[DFT-LDA] rock-salt nickel oxide, spins ferromagnetic: net spin moment = 0.00 μB per atom
[r2SCAN meta-GGA] Co4CuIn (F-43m), spins parallel: net spin moment = 1.18 μB per atom
[r2SCAN meta-GGA] KLaRu2O6 (C2/m): net spin moment = 0.40 μB per atom
[r²SCAN+SOC] cubic GaNi2Mg (Fm-3m, #225), on the lattice of MgPd2Ga (remark: doubtful): net spin moment = 0.16 μB per atom
[HISS] Fe3Al (Fm-3m), -1.2% uniaxial strain along [111] (remark: doubtful: the cells may be in different spin or electronic states, so their differences needn't come from the stated change): net spin moment = 2.10 μB per atom [expt.: unstrained Fe3Al (Fm-3m): saturation moment per atom 1.3 μB]
[HSE06 hybrid DFT] orthorhombic Fe2SrO4 (Imma, #74): net spin moment = 0.00 μB per atom
[r²SCAN+rVV10] orthorhombic Mn3NP (Cmcm, #63), spins alternating (100) planes: net spin moment = 0.00 μB per atom
[DFT (PBEsol)] tetragonal MnCs2F5 (P4/mmm, #123), +1% biaxial strain in the (001) plane (remark: not the ground state): net spin moment = 0.50 μB per atom
[r²SCAN+rVV10] hexagonal Co7Cu (P-6m2, #187): net spin moment = 1.56 μB per atom
[r2SCAN meta-GGA] VI3, sheet: net spin moment = 0.50 μB per atom
[HSE06 hybrid DFT] BaGd2S3 (C2/m), on the lattice of BaGd2Se3: net spin moment = 0.00 μB per atom
[r2SCAN meta-GGA] tetragonal CoPdHf (I4mm, #107): net spin moment = 0.41 μB per atom
[r2SCAN meta-GGA] tetragonal PdPtRhCr (P4mm, #99): net spin moment = 0.00 μB per atom
[HSE06 hybrid DFT] NpSO5, free-standing 2D crystal: net spin moment = 0.14 μB per atom
[AM05] tetragonal Mn2VGe (P4/mmm, #123): net spin moment = 0.23 μB per atom
[r2SCAN meta-GGA] tetragonal GaFeCr2N (P4/mmm, #123), +2.4% biaxial strain in the (001) plane, other dimensions held: net spin moment = 1.69 μB per atom
[DFT-LDA] tetragonal Ni2Co2GeSi (P4mm, #99): net spin moment = 0.00 μB per atom
[LDA+U] tetragonal NiLa2O4 (I4/mmm, #139), +1.5% uniaxial strain along [001] (remark: not the ground state): net spin moment = 0.29 μB per atom
[r2SCAN meta-GGA] orthorhombic AlIrO4 (Pmmm, #47), Pmmm order with 50% unlike pairs: net spin moment = 0.01 μB per atom
[HSE06 hybrid DFT] MnAgIn2Te4 (I-42m), +3% biaxial strain in the (001) plane: net spin moment = 0.54 μB per atom
[vdW-DF2] rhombohedral VHf2S6 (R-3, #148), at 3 GPa: net spin moment = 0.12 μB per atom
[HSE06 hybrid DFT] hexagonal GaCoFe (P63/mmc, #194): net spin moment = 1.41 μB per atom
[CAM-B3LYP] trigonal CrLiTl2H6 (P-3m1, #164): net spin moment = 0.30 μB per atom
[rVV10] trigonal Sn4VS6Se4 (P3m1, #156): net spin moment = 0.07 μB per atom